[r2SCAN+rVV10] ZrCl4/C54-TiSi2(001), clean surface, coverage 0.64 per nm², intact (remark: partly dissociated, with a bond stretched by over 18%; the thin slab distorts; the surface is metastable, as it has a lower form): shortest bond from adsorbate Zr to surface Ti = 3.16 Å, shortest bond from adsorbate Cl to surface Ti = 2.45 Å, shortest bond from adsorbate Zr to surface Si = 2.58 Å, largest change in d(Zr–Cl) from the free to the adsorbed molecule = 0.449 Å